Simulation summary

hybrid DFT (HSE06) run on La₂H₂Te₂SeS (space group Pm, #6) (remark: doubtful: the cell and its end members may not have kept one structure) finished: energy of mixing from LaHTeSe and LaHTeS in the Pm structure = 17.47 meV/atom